Calculated properties

We ran LAK on ZrPd3Si5 (Imm2, #44) (remark: doubtful: it includes the strain energy of another functional's geometry) and found that its formation enthalpy is -0.1 eV/atom.
We ran r²SCAN on CrRh3 (Pm-3m, #221) and found that its volume per atom is 14 Å³/atom.
When Ti4AgAl5 (P4/mmm, #123) (uniaxial strain ε = +0.8% along [001]) is calculated with EAM (force field), the strain energy per atom is 0.132 meV/atom and the uniaxial normal stress (compression negative) is 0.305 GPa.
When BaFeNiP2 (F222, #22) is calculated with MGGAC, the net spin moment is 0.0 μB/atom.
When VW4Ge3 (I4/mcm, #140) ((001) plane strained biaxially by +0.75%) is calculated with r²SCAN (remark: doubtful: the average over energy may be far from the value at the Fermi level itself, and can even change the other way), the N(E) within ~0.4 eV of E_F is 0.496 states/eV per atom.
When Al8As7Sb (I-42m, #121) is calculated with SOGGA, the formation enthalpy is -0.3 eV/atom.
When Y3Ru2Zn4 (C2/m) (+1% biaxial strain in the (001) plane) is calculated with r2SCAN+D3(BJ)+SOC, the N(E) within ~0.2 eV of E_F is 0.594 states/eV per atom.
When Cs2PbF2Br2Cl2 (Fmmm, #69) is calculated with PET-MAD-S 1.6 (machine-learned potential) (remark: without LO-TO splitting), the top zone-centre optical mode is 439 cm⁻¹.
When Mg4AlGaO7 (P63/mmc, #194) is calculated with SevenNet-0 (machine-learned potential), the second-order elastic constant C44 is 50.82 GPa, the VRH Poisson's ratio is 0.349, the isotropic aggregate V_P is 7.701 km/s, the polycrystalline shear wave velocity is 3.712 km/s and the θ_D from elastic constants is 553.6 K.
When C4H12Br4FeN (F-43m, #216) is calculated with rVV10, the max. atomic spin moment m_s is 3.673 μB and the VRH Poisson's ratio is 0.293.
We ran PBEsol+DMFT on W2FeB2 (P4/mbm, #127) (ε = +1.5% along [001], all other strain components zero) and found that its theoretical energy gap is 0.0 eV.
We ran r²SCAN on cubic niobium-three-tin ((001) plane strained biaxially by +1%) and found that its theoretical energy gap is 0.0 eV. Experimentally, unstrained Nb3Sn (A15, Pm-3n) has a band gap of 0 eV (a metal, no gap).
We ran PBEsol on sulfurous anhydride (Fdd2, #43) (remark: doubtful) and found that its electron effective mass m* is 4.95 m0.
When CrMnPt4Al2 (P4mm, #99) is calculated with PBEsol, the formation enthalpy is -0.6 eV/atom.
We ran PBEsol on HfTa (Pm-3m, #221) ((001) plane strained biaxially by -2.25%) and found that its mass density is 15.55 g/cm^3, its mean distance to the closest neighbouring atom is 2.924 Å, its shortest bond length from Ta to its first coordination sphere is 2.924 Å, its longest Ta–X distance (X = first-shell neighbor) is 2.924 Å and its strain perpendicular to the (001) plane is 4.183 %.
When Ca6VSO7 (F-43m, #216) is calculated with MS-PBEl (remark: doubtful: the average over energy may be far from the value at the Fermi level itself, and can even change the other way), the N(E) within ~0.4 eV of E_F is 0.275 states/eV per atom.
When Pd12NiSn3 (P4/mmm) is calculated with PBEsol, the cell parameter a is 3.960 Å, the unit cell dimension c is 15.48 Å, the mass density is 11.57 g/cm^3 and the mean distance to the closest neighbouring atom is 2.749 Å.
When tetrabromomethane (C2/c, #15) (at 8 GPa) is calculated with vdW-DF3-opt1, the volume per atom is 21 Å³/atom.
When germanium diarsenide (Pbam, #55) is calculated with rev-vdW-DF2, the volume per atom is 24 Å³/atom.
We ran PBEsol on CaV3O8 (P21/m, #11) and found that its volume per atom is 12 Å³/atom.
We ran r²SCAN on KAu2AsO4 (I222, #23) and found that its lowest zone-centre optic mode frequency (negative when imaginary) is 47.86 cm⁻¹.
When Rb3SbF6 (R3, #146) ((0001) plane strained biaxially by +2%) is calculated with r²SCAN, the electron effective mass m* is 1.20 m0.
When Ti2CN (C2/m) (+3% uniaxial strain along [100]) is calculated with r²SCAN, the N(E) within ~0.2 eV of E_F is 0.321 states/eV per atom, the strain energy per atom is 13.00 meV/atom and the uniaxial normal stress (compression negative) is 14.30 GPa.
When Ni5Si (P-62m, #189) (uniaxial strain ε = +1.5% along [11-20]) is calculated with PBEsol, the N(E) within ~0.2 eV of E_F is 1.251 states/eV per atom, the strain energy per atom is 1.619 meV/atom and the uniaxial normal stress (compression negative) is 3.341 GPa.